Simulation summary

Calculations on the first-order saddle point in the aqueous H3O⁺ acid hydrolysis of the Al-N bond of the AlCl2(H2O)-NH2 cluster modelling AlN (3 further explicit waters, etchant at 1 mol/L, hydrolysis; at this point: Al-N breaks and H transfer) with B3LYP-D4/C-PCM yield an Al–N_LG distance (LG: leaving group) of 2.872 Å and a magnitude of the imaginary vibrational frequency of 191 cm^-1.